compound  space group  case  theory  remark  result
manganese(II) hexafluorotitanate  R-3, No. 148  Ti_i×, 32-atom supercell  GAM  -  theoretical widest gap in the density of states around E_F 1.447 eV; theoretical E_LUMO − E_HOMO 0.000 eV
(111)-oriented I6Rb2Re surface  Fm-3m, No. 225  6.5 Å thick  r2SCAN  not the ground state  net magnetic moment μ 0.33 Bohr magnetons per atom